Computed values

formula  case  theory  remark  solute segregation energy, referenced to a substitutional site in bulk Mo (negative values favour segregation) [eV]
Ge at the Σ9 symmetric tilt boundary with GB plane (221) and tilt axis [1-10] in bcc Mo  substituting on the most open Mo site, one solute atom per 0.89 nm²  r2SCAN meta-GGA  this method missed its lab check  -0.29